| Crystal | Method | Remark | Thermodynamic threshold energy at 0 K [eV] |
|---|---|---|---|
| the gas-phase dissociative ionization e⁻ + LaCl3(NMe3) → LaCl2(NMe3) + Cl⁺ + 2 e⁻ | ωB97M-V//ωB97X-D3(BJ) | not checked against measurements | 18.74 |
| the gas-phase dissociative ionization e⁻ + WCl3Br2 → WCl3Br + Br⁺ + 2 e⁻ | CCSD(T)//ωB97X-D3(BJ) | not checked against measurements; some of this molecule's thresholds have a large triples correction | 13.75 |